DFT results

Compound; Space group; Case; Method; Remark; Calculated band gap [eV]
tetragonal BAl4As5; I-4; -; revTPSS; -; 1.24
orthorhombic intermetallic Mg2RuIn; Imm2; -; PBEsol+DMFT; -; 0.00
orthorhombic ordered PbS0.25Se0.75; Pmmm; -; DFT (PBEsol); doubtful: the gap is so narrow that the bands may be crossed or inverted; 0.10
MgTiN2; R-3m; -; HSE06 hybrid DFT; -; 1.30
trigonal ordered Zr0.5Ti0.5SSe; P3m1; -; r2SCAN meta-GGA; -; 0.38
trigonal strontium lanthanum zinc antimonide (SrLaZn2Sb2); P-3m1; -; vdW-DF-cx; -; 0.00
cubic intermetallic Ag3Zn; Pm-3m; -; MS-PBEl; -; 0.00
CaAuSi; P-6m2; on the lattice of SrAuSi; HSE06 hybrid DFT; -; 0.00